Simulation summary

1. LaRuGe3 (I4mm), r2SCAN structure: LAK + Boltzmann transport with a constant mean free path (remark: the same calculation in r2SCAN missed its lab check) Hall carrier concentration n_H at 295 K (from the magnitude of the mean R_H) 12.0 ×10²² cm⁻³, μ_H(295 K) per nm of mean free path 0.286 cm²/Vs
2. SrAg2 (Imma), r2SCAN structure, axes a < b < c: r2SCAN + Boltzmann transport with a constant mean free path (remark: this method missed its lab check) Hall carrier concentration n_H at 295 K (from the magnitude of the mean R_H) 1.78 ×10²² cm⁻³, μ_H(295 K) per nm of mean free path 1.89 cm²/Vs
3. Pt2PbO4 (#2), r²SCAN geometry, a < b < c setting: PBEsol + Boltzmann transport with a constant mean free path (remark: the same calculation in r2SCAN missed its lab check; so anisotropic that a polycrystal's value can lie far from the mean) Hall carrier concentration n_H at 295 K (from the magnitude of the mean R_H) 2.71 ×10²² cm⁻³, μ_H(295 K) per nm of mean free path 0.836 cm²/Vs
4. Al4Sr10Si6O (#71), r²SCAN geometry, a < b < c setting: HSE06 + Boltzmann transport with a constant mean free path (remark: the same calculation in r2SCAN missed its lab check; the mean Hall coefficient's sign depends on the scattering that is assumed; so anisotropic that a polycrystal's value can lie far from the mean; numerically unsure, as it hardly conducts in one direction) Hall carrier concentration n_H at 295 K (from the magnitude of the mean R_H) 0.139 ×10²² cm⁻³
5. Ni12CaB6 (#166), crystal structure from r2SCAN: r2SCAN + Boltzmann transport with a constant mean free path (remark: this method missed its lab check; the bands' parts of the mean Hall coefficient nearly cancel, so unequal scattering could change even its sign) Hall carrier concentration n_H at 295 K (from the magnitude of the mean R_H) 11.6 ×10²² cm⁻³, μ_H(295 K) per nm of mean free path 0.377 cm²/Vs
6. Al3Ir (P63/mmc), r2SCAN structure: r2SCAN + Boltzmann transport with a constant mean free path (remark: this method missed its lab check; the bands' parts of the mean Hall coefficient nearly cancel, so unequal scattering could change even its sign) Hall carrier concentration n_H at 295 K (from the magnitude of the mean R_H) 3.03 ×10²² cm⁻³, μ_H(295 K) per nm of mean free path 0.746 cm²/Vs
7. YIr3B2 (P6/mmm), r2SCAN structure: r2SCAN + spin-orbit coupling + Boltzmann transport with a constant mean free path (remark: the same calculation in r2SCAN missed its lab check; so anisotropic that a polycrystal's value can lie far from the mean) Hall carrier concentration n_H at 295 K (from the magnitude of the mean R_H) 8.39 ×10²² cm⁻³, μ_H(295 K) per nm of mean free path 0.448 cm²/Vs
8. La5B2N6 (#12), structure optimized with r2SCAN, axes chosen so that a > c > b: PBEsol + Boltzmann transport with a constant mean free path (remark: the same calculation in r2SCAN missed its lab check; so anisotropic that a polycrystal's value can lie far from the mean) Hall carrier concentration n_H at 295 K (from the magnitude of the mean R_H) 0.354 ×10²² cm⁻³, μ_H(295 K) per nm of mean free path 2.99 cm²/Vs
9. Cu2TlSe2 (#139), crystal structure from r2SCAN: HSE06 + Boltzmann transport with a constant mean free path (remark: the same calculation in r2SCAN missed its lab check; so anisotropic that a polycrystal's value can lie far from the mean) Hall carrier concentration n_H at 295 K (from the magnitude of the mean R_H) 2.20 ×10²² cm⁻³, μ_H(295 K) per nm of mean free path 1.23 cm²/Vs
10. Heusler SnZrNi2, crystal structure from r2SCAN: LAK + Boltzmann transport with a constant mean free path (remark: the same calculation in r2SCAN missed its lab check) Hall carrier concentration n_H at 295 K (from the magnitude of the mean R_H) 1.81 ×10²² cm⁻³, μ_H(295 K) per nm of mean free path 2.42 cm²/Vs
11. Y3WB7 (Cmcm), r2SCAN structure, axes a < c < b: LAK + Boltzmann transport with a constant mean free path (remark: the same calculation in r2SCAN missed its lab check) Hall carrier concentration n_H at 295 K (from the magnitude of the mean R_H) 0.175 ×10²² cm⁻³, μ_H(295 K) per nm of mean free path 4.93 cm²/Vs
12. Sn6Au4K (#70), r²SCAN geometry, a < b < c setting: PBEsol + Boltzmann transport with a constant mean free path (remark: the same calculation in r2SCAN missed its lab check; so anisotropic that a polycrystal's value can lie far from the mean) Hall carrier concentration n_H at 295 K (from the magnitude of the mean R_H) 1.13 ×10²² cm⁻³, μ_H(295 K) per nm of mean free path 2.10 cm²/Vs
13. Ga5Zr3 (#63), r2SCAN-optimized geometry with lattice parameters b < a < c: r2SCAN + Boltzmann transport with a constant mean free path (remark: this method missed its lab check) Hall carrier concentration n_H at 295 K (from the magnitude of the mean R_H) 1.01 ×10²² cm⁻³, μ_H(295 K) per nm of mean free path 2.70 cm²/Vs
14. AuMg3 (#165), crystal structure from r2SCAN: HSE06 + Boltzmann transport with a constant mean free path (remark: the same calculation in r2SCAN missed its lab check) Hall carrier concentration n_H at 295 K (from the magnitude of the mean R_H) 4.45 ×10²² cm⁻³, μ_H(295 K) per nm of mean free path 0.878 cm²/Vs
15. rock-salt LuS (#225), crystal structure from r2SCAN: r2SCAN + spin-orbit coupling + Boltzmann transport with a constant mean free path (remark: the same calculation in r2SCAN missed its lab check) Hall carrier concentration n_H at 295 K (from the magnitude of the mean R_H) 3.40 ×10²² cm⁻³, μ_H(295 K) per nm of mean free path 1.93 cm²/Vs
16. AuLa2 (#62), r2SCAN-optimized geometry with lattice parameters b < a < c: HSE06 + Boltzmann transport with a constant mean free path (remark: the same calculation in r2SCAN missed its lab check; so anisotropic that a polycrystal's value can lie far from the mean) Hall carrier concentration n_H at 295 K (from the magnitude of the mean R_H) 2.18 ×10²² cm⁻³, μ_H(295 K) per nm of mean free path 1.37 cm²/Vs
17. CsCl-type LiPd (Pm-3m), r2SCAN structure: r2SCAN + spin-orbit coupling + Boltzmann transport with a constant mean free path (remark: the same calculation in r2SCAN missed its lab check) Hall carrier concentration n_H at 295 K (from the magnitude of the mean R_H) 7.23 ×10²² cm⁻³, μ_H(295 K) per nm of mean free path 0.838 cm²/Vs
18. orthorhombic Mo2C, crystal structure from r2SCAN, cell edges a, c, b in order of increasing length: PBEsol + Boltzmann transport with a constant mean free path (remark: the same calculation in r2SCAN missed its lab check) Hall carrier concentration n_H at 295 K (from the magnitude of the mean R_H) 5.97 ×10²² cm⁻³, μ_H(295 K) per nm of mean free path 0.990 cm²/Vs
19. NiYB4 (#139), crystal structure from r2SCAN: r2SCAN + spin-orbit coupling + Boltzmann transport with a constant mean free path (remark: the same calculation in r2SCAN missed its lab check) Hall carrier concentration n_H at 295 K (from the magnitude of the mean R_H) 1.55 ×10²² cm⁻³, μ_H(295 K) per nm of mean free path 1.77 cm²/Vs
20. half-Heusler RuHfSb, crystal structure from r2SCAN: HSE06 + Boltzmann transport with a constant mean free path (remark: the same calculation in r2SCAN missed its lab check) Hall carrier concentration n_H at 295 K (from the magnitude of the mean R_H) 2.94 ×10²² cm⁻³, μ_H(295 K) per nm of mean free path 1.98 cm²/Vs
21. HfNiGa (P-62m), r2SCAN structure: PBEsol + Boltzmann transport with a constant mean free path (remark: the same calculation in r2SCAN missed its lab check; may not be converged; so anisotropic that a polycrystal's value can lie far from the mean; numerically unsure, as it hardly conducts in one direction) Hall carrier concentration n_H at 295 K (from the magnitude of the mean R_H) 0.388 ×10²² cm⁻³
22. Pb2Pd3Te2 (#59), crystal structure from r2SCAN, cell edges a, c, b in order of increasing length: r2SCAN + Boltzmann transport with a constant mean free path (remark: this method missed its lab check; the bands' parts of the mean Hall coefficient nearly cancel, so unequal scattering could change even its sign) Hall carrier concentration n_H at 295 K (from the magnitude of the mean R_H) 1.79 ×10²² cm⁻³, μ_H(295 K) per nm of mean free path 1.02 cm²/Vs
23. beta-Pd3Nb, r2SCAN cell and atomic positions, with b > a > c: r2SCAN + Boltzmann transport with a constant mean free path (remark: this method missed its lab check; the bands' parts of the mean Hall coefficient nearly cancel, so unequal scattering could change even its sign; so anisotropic that a polycrystal's value can lie far from the mean) Hall carrier concentration n_H at 295 K (from the magnitude of the mean R_H) 4.17 ×10²² cm⁻³, μ_H(295 K) per nm of mean free path 0.749 cm²/Vs
24. PbAgLi2 (#216), crystal structure from r2SCAN: r2SCAN + Boltzmann transport with a constant mean free path (remark: this method missed its lab check) Hall carrier concentration n_H at 295 K (from the magnitude of the mean R_H) 2.63 ×10²² cm⁻³, μ_H(295 K) per nm of mean free path 1.85 cm²/Vs